Calculated properties

formula, space group, method, result
tetragonal CaAc2InN, P4/mmm, r2SCAN+rVV10, Ca–N nearest-neighbor distance 2.49 Å; Ac–N nearest-neighbor distance 2.67 Å; Ac–In nearest-neighbor distance 3.65 Å
orthorhombic La2Mn3Ge5, Ibam, r2SCAN, Mn–Ge nearest-neighbor distance 2.50 Å; La–Ge nearest-neighbor distance 3.08 Å
GaTa4Te6Se2, Imm2, r2SCAN+rVV10, Ta–Se nearest-neighbor distance 2.51 Å; Ga–Te nearest-neighbor distance 2.60 Å; Ta–Te nearest-neighbor distance 2.72 Å
trigonal AcMgAgP2, P3m1, r2SCAN, Mg–P nearest-neighbor distance 2.57 Å; Ag–P nearest-neighbor distance 2.64 Å; Ac–P nearest-neighbor distance 3.04 Å